Computed values

| Compound | Symmetry | Method | Result |
|---|---|---|---|
| triclinic C$_6$F$_8$O$_4$ | No. 2 | B3PW91 | theoretical E$_g$ 4.76 eV |
| monoclinic Fe$_4$ZrSrGe$_4$ | No. 12 | DFT (PBEsol) | ⟨d$_{NN}$⟩ (Zr site, 16-fold coordination) 3.104 Å |